Calculated properties

VW$_{2}$Ge$_{3}$Si$_{3}$ (110) (I4mm) (9.1-Å-thick slab) was studied in GGA-PBEsol, where its workfunction equals 4.36 eV.
Within GGA-PBEsol, Sn$_{8}$Ge$_{4}$Pb$_{3}$Si (Pm) is found to have a formation energy per atom of 0.14 eV per atom.
Within SevenNet-0 (machine-learned potential), a substitutional Lu impurity at the Sc site (site 1 of 2) in cubic scandia (1 in every 16 substituted) is found to have a ΔE$_{sub}$ of -0.25 eV.
Within r²SCAN, a substitutional Hf impurity at the Ti site in intermetallic TiRu$_{3}$RhAl$_{3}$ (P4mm) (1 in every 4 substituted) is found to have an electronic density of states near the Fermi level (within about 0.4 eV) of 0.509 states/eV per atom.
HgZn$_{3}$SSe$_{3}$ (010) (Cm) (4.0-Å-thick slab) was studied in HSE06, where its surface energy equals 0.23 J m⁻².
A substitutional Ti impurity at the Hf site in c-hafnium(IV) nitride (1 in every 12 substituted) was studied in vdW-DF-cx (remark: doubtful: it includes the strain energy of another functional's geometry), where its ΔE$_{sub}$ equals 1.08 eV.
Within r²SCAN, Ca6HfSe5S3 (Fmm2) is found to have a harmonic mean of the directional hole effective masses of 0.573 mₑ, a polycrystalline shear modulus in the Voigt-Reuss-Hill approximation of 33.43 GPa, a Hill Young's modulus E$_{H}$ of 81.78 GPa, a mixing enthalpy with respect to Fm$\bar{3}$m Ca$_{6}$HfS$_{8}$ and Fm$\bar{3}$m Ca$_{6}$HfSe$_{8}$ of 9.410 meV/atom, a ν$_{VRH}$ of 0.223 and a longitudinal sound speed in the polycrystalline material of 4.934 km s⁻¹.
hafnium nickel phosphide (HfNiP) (Pnma) was studied in GGA-PBEsol, where its mean atomic volume equals 13.5 A^3/atom.